First-principles data

## H atom transfer from adsorbed SiH3 to the Si-terminated (112) surface of tetragonal WSi2, leaving SiH2*
rev-vdW-DF2 results
remark: this method missed its lab check; no saddle, as the path falls straight to the products
top of the proposed energy profile, referenced to the adsorbed reactant: 0.26 eV

## cleavage of adsorbed SiH2N(C(CH3)(NCH3))(CH3) into surface-bound N,N'-dimethylacetamidinate and SiH2 on the nickel-terminated (100) face of delta-Ni2Si (axes chosen so that b < a < c), Me-amd: N,N'-dimethylacetamidinate
rev-vdW-DF2 results
remark: this method missed its lab check; no saddle was found on the path
top of the proposed energy profile, referenced to the adsorbed reactant: 0.50 eV